Zn₂RuSc₃ [No. 123]
functional: r²SCAN
ωp: 5.12 eV
r.m.s. Fermi speed: 5.44 ×10⁵ m/s
figure of merit ρ0λ: 10.6 ×10⁻¹⁶ Ω m²
minimum plasma frequency: 5.06 eV
largest intraband plasma frequency: 5.23 eV
ρλ product along the best axis: 10.5 ×10⁻¹⁶ Ω m²